Simulation summary

rVV10 predicts that InBiS$_{2}$ (#8) has a calculated electronic band gap of 0.49 eV.
r2SCAN+D3(BJ)-ATM predicts that a neutral missing W atom in V$_{2}$W (#139) (27-atom simulation cell, V-rich chemical potentials) has an energy of formation of 3.40 eV.